First-principles data

At the DFT-PBEsol level, monoclinic TiAgIn (space group C2/m) shows a magnetization M of 0.11 μB/atom.